DFT results

Formula; Space group; System; Theory; Remark; Calculated bandgap energy [eV]
CdZn7O8; P3m1; -2% (11-20) biaxial strain; GGA-PBEsol; doubtful: the gap is so narrow that the bands may be crossed or inverted; 0.14